Simulation summary

HSE06 gives ordered MgSb0.5As1.5 in #36 (at 2 GPa) a lattice constant a of 12.73 Å, a lattice constant b of 7.280 Å, a lattice constant c of 6.866 Å, a density of 4.125 g/cm³, a mean distance to the nearest neighbour of 2.550 Å and a shortest distance from Sb to its first shell of neighbours of 2.520 Å.
PBEsol predicts that SrPr2Sc2O7 in #139 has a lattice constant a of 4.017 Å, a lattice constant c of 20.38 Å, a density of 5.770 g/cm³ and a mean distance to the nearest neighbour of 2.139 Å.
r²SCAN+D3(BJ) gives gray As in #166 (-1% uniaxial strain along [1-100]) a lattice constant a of 3.732 Å, a density of 5.743 g/cm³, a mean distance to the nearest neighbour of 2.501 Å, a shortest distance from As to its first shell of neighbours of 2.501 Å, a longest distance from As to its first shell of neighbours of 2.512 Å and a mean transverse strain of 0.592 %. As measured, unstrained As (grey, trigonal, R-3m) has a density of 5.73 g/cm³ (298 K). As measured, unstrained As (trigonal, R-3m) has a = 3.76, c = 10.548 Å.
PBEsol predicts that NiAgIr3 in Cm has a lattice constant a of 8.956 Å, a lattice constant b of 2.713 Å, a lattice constant c of 6.610 Å, a density of 17.80 g/cm³, a mean distance to the nearest neighbour of 2.614 Å and a β of the conventional cell of 120.3 °.
r²SCAN+D3(BJ) predicts that TaSe2 in #42 (+2% biaxial strain in the (010) plane) has a lattice constant a of 3.526 Å, a lattice constant b of 12.97 Å, a lattice constant c of 6.074 Å, a density of 8.105 g/cm³, a mean distance to the nearest neighbour of 2.606 Å and a shortest distance from Se to its first shell of neighbours of 2.606 Å. When unstrained TaSe2 (α) is measured, the density is 8.6 g/cm³.
r2SCAN predicts that Nb4V2Mo3 in #164 (+1% biaxial strain in the (0001) plane) has a lattice constant a of 4.573 Å, a lattice constant c of 8.080 Å, a density of 8.641 g/cm³, a mean distance to the nearest neighbour of 2.649 Å, a shortest distance from Nb to its first shell of neighbours of 2.660 Å and a longest distance from Nb to its first shell of neighbours of 2.815 Å.
HSE06 gives Ba2AuP in R3m a lattice constant a of 4.645 Å, a lattice constant c of 24.14 Å, a density of 5.550 g/cm³ and a mean distance to the nearest neighbour of 3.262 Å.
r2SCAN gives Ti5Se4 in #87 a lattice constant a of 9.688 Å, a lattice constant c of 3.496 Å, a density of 5.620 g/cm³ and a mean distance to the nearest neighbour of 2.603 Å.